| Formula | Symmetry | Case | Functional | Result |
|---|---|---|---|---|
| Cu2GaPSe4 | I-42m | - | r²SCAN | average DOS within approximately ±0.2 eV of the Fermi level 0.195 states/eV per atom |
| Sn3Ge2Si3 | P3m1 | at 1.5 GPa | OFR2 | average DOS within approximately ±0.2 eV of the Fermi level 0.163 states/eV per atom |
| ScZr2Al | #123 | - | optPBE-vdW | average DOS within approximately ±0.2 eV of the Fermi level 1.007 states/eV per atom |
| LaRuIrB2 | #119 | lattice parameters set to LaRuCoB2 values | PBEsol | average DOS within approximately ±0.2 eV of the Fermi level 0.485 states/eV per atom; direction-averaged Drude plasma frequency 4.638 eV; bare in-plane plasma frequency ω_p,ab 4.718 eV; Drude plasma energy ħω_p along the c axis 4.474 eV; ρ_0λ averaged over transport directions 11.97 10⁻¹⁶ Ω m²; in-plane ρλ product 11.61 10⁻¹⁶ Ω m² |